- C11H16O5 (P-1): r2SCAN+rVV10 conduction-band effective mass at 19° from [01−1] 3.6 m_e, conduction-band effective mass at 20° from [111] 5.1 m_e, electron effective mass along a direction 5° from [100] 13 m_e
- rhombohedral perovskite AlLaO3: r2SCAN in-plane electron effective mass m*_ab 0.78 m_e, conduction-band effective mass along c 0.76 m_e
- C8H10O3 (P-1): r2SCAN+rVV10 conduction-band effective mass at 14° from [11−1] 3.1 m_e, conduction-band effective mass at 15° from [111] 5.2 m_e, conduction-band effective mass at 23° from [1−10] 10 m_e
- Fe2TeO6 (P42/mnm): r2SCAN+U in-plane electron effective mass m*_ab 2.9 m_e, conduction-band effective mass along c 5.8 m_e
- O9P2Sr2Ti (Cc): r2SCAN electron effective mass along [101] 1.4 m_e, conduction-band effective mass at 5° from [10−1] 8.5 m_e
- MnO8P2Sr (P-1): r2SCAN+U m_e* at 13° from b 11 m_e, electron effective mass at 16° from the normal to the bc plane 24 m_e
- BiCuSe3Sr (P21/m): r2SCAN+rVV10 b-axis electron effective mass 0.15 m_e, electron effective mass along a 0.44 m_e, out-of-plane (⊥ ab) electron effective mass m* 12 m_e
- CsLaGeS4 (P21/m): r2SCAN+rVV10 b-axis electron effective mass 0.52 m_e, electron effective mass along a direction 13° from [100] 1.2 m_e, effective electron mass at 13° to the ab-plane normal 6.3 m_e
- AgHg2AlSe4 (I-42m): r2SCAN+rVV10 in-plane electron effective mass m*_ab 0.071 m_e, conduction-band effective mass along c 0.073 m_e
- AsBeO4Rb (Pna21): r2SCAN b-axis electron effective mass 0.50 m_e, conduction-band effective mass along c 0.51 m_e, electron effective mass along a 0.54 m_e
- Br8Li2SnTh (P-1): r2SCAN+rVV10 conduction-band effective mass along c 0.78 m_e, conduction-band effective mass 7° off the ac-plane normal 16 m_e
- CaMoO6Sb (C2/c): r2SCAN+U electron effective mass along a 1.0 m_e, b-axis electron effective mass 9.5 m_e